Simulation summary

According to r²SCAN+SOC, Sc3Zr in I4/mmm has a density of electronic states g(E) within roughly 0.4 eV on either side of the Fermi level of 1.481 states/eV per atom.